Simulation summary

- Pd3Zn in Pm-3m: HSE06 hybrid DFT average vF 4.457 10⁵ m/s
- SrCaAg2 in P4/mmm: PBEsol+SOC (remark: doubtful: the k-mesh, or the interpolation on it, may be too coarse) average vF 4.931 10⁵ m/s
- NbW3 in Immm: DFT-LDA (remark: doubtful) average vF 7.993 10⁵ m/s
- AuZn in P-6m2: HSE06 hybrid DFT (remark: doubtful) average vF 11.37 10⁵ m/s
- Nb2CrCu in Fm-3m: r2SCAN-L (remark: doubtful) average vF 3.314 10⁵ m/s
- Ru2InSn in P4/mmm: BEEF-vdW (remark: doubtful) average vF 4.832 10⁵ m/s
- SrCa2Si in P4/mmm: r2SCAN meta-GGA average vF 3.836 10⁵ m/s, unscreened plasma energy averaged over polarisation directions 3.676 eV, ab-plane unscreened plasma frequency 3.678 eV, Drude plasma energy ħω_p along the c axis 3.670 eV, directionally averaged resistivity–mean free path product 20.26 10⁻¹⁶ Ω m², basal-plane ρλ 22.94 10⁻¹⁶ Ω m²
- RuPtGa2 in P4/mmm: HSE06 hybrid DFT (remark: doubtful) average vF 9.352 10⁵ m/s
- TaNbNi2 in P4/mmm: MS0 (remark: doubtful) average vF 4.266 10⁵ m/s
- MgZr2Zn in P4/mmm: DFT-LDA (remark: doubtful) average vF 3.741 10⁵ m/s
- AuSn2In in I4/mmm, lattice parameters set to AuAg2In values: DFT (PBEsol) (remark: doubtful) average vF 13.91 10⁵ m/s
- VNi3 in I4/mmm, on the lattice of TaNi3: DFT-LDA average vF 2.456 10⁵ m/s, max. atomic spin moment ms 0.000 μB
- SnP3 in Pmm2: PBEsol+D3(BJ) (remark: doubtful) average vF 6.215 10⁵ m/s
- ZrRuZn2 in P4/mmm, on the lattice of ZrRuAu2: vdW-DF-cx (remark: doubtful) average vF 4.180 10⁵ m/s
- LuCoC2 in Amm2, +2.25% shear strain between [001] and [010]: r2SCAN meta-GGA (remark: doubtful) average vF 2.525 10⁵ m/s
- AlSb in P6_3/mmc: HSE06 hybrid DFT average vF 9.767 10⁵ m/s
- Ca3Sn in Pm-3m: DFT-LDA (remark: doubtful) average vF 1.855 10⁵ m/s
- Ti in P6/mmm, under uniaxial strain of +2.4% in the [1-100] direction, other dimensions fixed: r2SCAN meta-GGA average vF 2.047 10⁵ m/s, elastic strain energy 6.291 meV atom⁻¹, uniaxial stress (tension positive) 4.889 GPa
- ZrAgZn2 in P4/mmm: vdW-DF-cx (remark: doubtful) average vF 3.320 10⁵ m/s
- NbTaAl2 in Cmmm: MS1 (remark: doubtful) average vF 4.744 10⁵ m/s
- Ba3Ca in P4/mmm, on the lattice of Ba3Sr: r2SCAN meta-GGA average vF 1.919 10⁵ m/s, unscreened plasma energy averaged over polarisation directions 1.811 eV, ab-plane unscreened plasma frequency 1.829 eV, Drude plasma energy ħω_p along the c axis 1.774 eV, directionally averaged resistivity–mean free path product 36.35 10⁻¹⁶ Ω m², basal-plane ρλ 34.83 10⁻¹⁶ Ω m²
- TiRuNiAl in F-43m: r2SCAN+rVV10 average vF 3.399 10⁵ m/s
- Mg3Ca in Pm-3m, lattice parameters set to Mg3Y values: HSE06 hybrid DFT (remark: doubtful) average vF 8.272 10⁵ m/s
- Sr2NiCu in R3m, on the lattice of Sr2AuCu: rSCAN (remark: doubtful) average vF 3.887 10⁵ m/s
- VCu in P2_1/m: DFT (PBEsol) (remark: doubtful) average vF 2.909 10⁵ m/s
- L12 Pt3Ag in Pm-3m, uniaxial [001] strain of -0.8%: DFT (PBEsol) average vF 4.324 10⁵ m/s, elastic strain energy 0.352 meV atom⁻¹, uniaxial stress (tension positive) -0.926 GPa
- LaSc2Zn in P4/mmm: HSE06 hybrid DFT (remark: doubtful) average vF 3.589 10⁵ m/s
- TiRhPtAl in I-4m2: r2SCAN meta-GGA average vF 3.376 10⁵ m/s
- Ti2CS in R3m: WC average vF 3.232 10⁵ m/s
- V2MoIr in Fm-3m: DFT (PBEsol) (remark: doubtful) average vF 3.040 10⁵ m/s
- Ba2IrCu in R3m: DFT (PBEsol) (remark: doubtful) average vF 2.760 10⁵ m/s
- NaLaYAg in P4mm: r2SCAN meta-GGA (remark: doubtful) average vF 2.711 10⁵ m/s